Computed values

formula	system	method	remark	result
Se-doped β-Ga2O3 (C2/m, 4.17% of Ga sites substituted, 1.6×10²¹ cm⁻³)	ordered neutral dopants, site CN = 4 (O neighbors), undoped-host lattice (r2SCAN), site sym. m, w/o SOC	LAK on r²SCAN geometries	not checked against measurements; another form is close in energy, and other methods may prefer it	ΔE_V on doping (host-core aligned) 0.007 eV; Bloch character retained by the valence band edge 90 %; Se contribution to the valence band maximum 0.2 %; VBM exchange splitting ΔE_ex (minority − majority) 0.017 eV; change in CBM energy due to doping, with the host atom cores as reference 0.283 eV; unfolded spectral weight of the conduction band minimum 81 %
GaSb (F-43m) with C on 6.25% of the Sb sites (1.1×10²¹ cm⁻³)	periodic array of neutral dopants, at the undoped r2SCAN+rVV10 lattice, no spin-orbit coupling	TASK on r²SCAN geometries	not checked against measurements	ΔE_V on doping (host-core aligned) 0.015 eV; Bloch character retained by the valence band edge 91 %; C contribution to the valence band maximum 2.3 %; change in CBM energy due to doping, with the host atom cores as reference -0.479 eV; unfolded spectral weight of the conduction band minimum 80 %; CBM weight on C 5.4 %
Ga-doped Zn2SnO4 (P4122), 6.25% Ga_Zn, 1.5×10²¹ cm⁻³	neutral dopants periodically arranged on sites of symmetry 2 with 6-fold oxygen coordination, undoped lattice constants from r2SCAN, SOC omitted	HSE06 on r²SCAN geometries	not checked against measurements; another form is close in energy, and other methods may prefer it	ΔE_V on doping (host-core aligned) -0.085 eV; Bloch character retained by the valence band edge 93 %; Ga contribution to the valence band maximum 0.1 %; change in CBM energy due to doping, with the host atom cores as reference -0.272 eV; unfolded spectral weight of the conduction band minimum 99 %; CBM weight on Ga 2.4 %
BP (F-43m) with Ge on 3.12% of the B sites (1.3×10²¹ cm⁻³)	periodic array of neutral dopants, at the undoped r2SCAN lattice, no spin-orbit coupling	LAK on r²SCAN geometries	not checked against measurements	ΔE_V on doping (host-core aligned) -0.028 eV; Bloch character retained by the valence band edge 99 %; Ge contribution to the valence band maximum 2.0 %; change in CBM energy due to doping, with the host atom cores as reference -0.126 eV; unfolded spectral weight of the conduction band minimum 97 %; CBM weight on Ge 4.6 %
F-43m ZnSe containing 3.4×10²⁰ cm⁻³ of Br_Se defects (1.56% of Se sites)	neutral dopants in a periodic supercell, undoped r2SCAN lattice parameters, without SOC	LAK on r²SCAN geometries	not checked against measurements	ΔE_V on doping (host-core aligned) -0.025 eV; Bloch character retained by the valence band edge 97 %; Br contribution to the valence band maximum 0.2 %; change in CBM energy due to doping, with the host atom cores as reference -0.042 eV; unfolded spectral weight of the conduction band minimum 99 %; CBM weight on Br 0.7 %
Ce-doped Zn2SnO4 (P4122), 12.5% Ce_Sn, 1.5×10²¹ cm⁻³	neutral dopants in a periodic supercell, undoped r2SCAN lattice parameters, without SOC	DFT (r2SCAN)	not checked against measurements	ΔE_V on doping (host-core aligned) 0.002 eV; Bloch character retained by the valence band edge 96 %; Ce contribution to the valence band maximum 0.7 %; change in CBM energy due to doping, with the host atom cores as reference 0.204 eV; unfolded spectral weight of the conduction band minimum 87 %; CBM weight on Ce 1.9 %
F-43m AlP containing 7.6×10²⁰ cm⁻³ of Te_P defects (3.12% of P sites)	neutral dopants in a periodic supercell, undoped r2SCAN lattice parameters, without SOC	DFT (r2SCAN)	not checked against measurements	ΔE_V on doping (host-core aligned) -0.039 eV; Bloch character retained by the valence band edge 100 %; Te contribution to the valence band maximum 3.7 %; change in CBM energy due to doping, with the host atom cores as reference -0.057 eV; unfolded spectral weight of the conduction band minimum 99 %; CBM weight on Te 2.4 %
Zn2SnO4 (P4122) with Hf on 12.5% of the Sn sites (1.5×10²¹ cm⁻³)	periodic array of neutral dopants, at the undoped r2SCAN lattice, no spin-orbit coupling	DFT (r2SCAN)	not checked against measurements	ΔE_V on doping (host-core aligned) -0.011 eV; Bloch character retained by the valence band edge 99 %; Hf contribution to the valence band maximum 0.1 %; change in CBM energy due to doping, with the host atom cores as reference 0.151 eV; unfolded spectral weight of the conduction band minimum 96 %; CBM weight on Hf 1.0 %
hydrogen-doped rutile GeO2 (P42/mnm), 1.04% O-site substitution, 7.5×10²⁰ cm⁻³	neutral dopants in a periodic supercell, undoped r2SCAN lattice parameters, without SOC	TASK on r²SCAN geometries	not checked against measurements	ΔE_V on doping (host-core aligned) -0.030 eV; Bloch character retained by the valence band edge 97 %; H contribution to the valence band maximum 0.0 %; change in CBM energy due to doping, with the host atom cores as reference 0.082 eV; unfolded spectral weight of the conduction band minimum 98 %; CBM weight on H 0.6 %
cubic BN (F-43m) doped with Be on 3.12% of the B sites (2.7×10²¹ cm⁻³)	neutral dopants in a periodic supercell, undoped r2SCAN lattice parameters, without SOC	LAK on r²SCAN geometries	not checked against measurements	ΔE_V on doping (host-core aligned) 0.144 eV; Bloch character retained by the valence band edge 96 %; Be contribution to the valence band maximum 1.8 %; change in CBM energy due to doping, with the host atom cores as reference 0.110 eV; unfolded spectral weight of the conduction band minimum 99 %; CBM weight on Be 1.3 %
substitutionally Sb-doped MgZnO2 (Pmc21, 12.5% of Mg sites, 2.6×10²¹ cm⁻³)	chemically ordered alloy, neutral supercell dopants, host r2SCAN lattice constants, m site symmetry, SOC neglected	LAK on r²SCAN geometries	not checked against measurements; the host is distorted throughout the cell; another form is close in energy, and other methods may prefer it	ΔE_V on doping (host-core aligned) -0.037 eV; Bloch character retained by the valence band edge 78 %; Sb contribution to the valence band maximum 0.2 %; VBM exchange splitting ΔE_ex (minority − majority) 0.032 eV
F-43m phase of InP with Tl-for-In substitution at 6.25% of the In positions (doping level 1.2×10²¹ cm⁻³)	periodically arranged neutral impurities, cell dimensions from r2SCAN+rVV10 for the undoped crystal, no spin-orbit interaction	HSE06 on r²SCAN geometries	not checked against measurements	ΔE_V on doping (host-core aligned) 0.031 eV; Bloch character retained by the valence band edge 99 %; Tl contribution to the valence band maximum 2.0 %; change in CBM energy due to doping, with the host atom cores as reference -0.079 eV; unfolded spectral weight of the conduction band minimum 98 %; CBM weight on Tl 5.2 %